Calculated properties

| Compound | System | Method | Remark | Result |
|---|---|---|---|---|
| thermal (plasma-free) ALD of Ru on Ru(0001), Ru(PF₃)₅ + NH₃ chemistry | doses: 10 Pa for 2 s then 100 Pa for 10 s, with 5 s purges | a mean-field microkinetic model on RPBE//rev-vdW-DF2 (worse than guessing on published processes) | this model missed its lab check; no growth of Ru; that may be false, as this functional puts deposition too far uphill | net Ru atom uptake per ALD cycle at 100 °C 0.00 atoms/nm²; net Ru atom uptake per ALD cycle at 200 °C 0.00 atoms/nm²; net Ru atom uptake per ALD cycle at 300 °C 0.00 atoms/nm²; net Ru atom uptake per ALD cycle at 400 °C 0.00 atoms/nm² |
| thermal ALD of RuSi on Ru/Si-terminated CsCl-type RuSi(110) from Ru(acac)2(CO)2, then SiH2I2 | doses: 10 Pa for 2 s then 100 Pa for 10 s, with 5 s purges, acac: acetylacetonate | a mean-field microkinetic model on r2SCAN+rVV10//rev-vdW-DF2 (worse than guessing on published processes) | this model missed its lab check; the model has no sink for the precursor's carbon, so any that stays limits growth; saturation is unsure, as dense layers rebuild the surface; no growth of RuSi, with solid SiO2 favoured; that may be false, as this functional puts deposition too far uphill | net Ru atom uptake per ALD cycle at 100 °C 0.00 atoms/nm²; net Si atom uptake per ALD cycle at 100 °C 0.00 atoms/nm²; net Ru atom uptake per ALD cycle at 200 °C 0.00 atoms/nm²; net Si atom uptake per ALD cycle at 200 °C 0.00 atoms/nm² |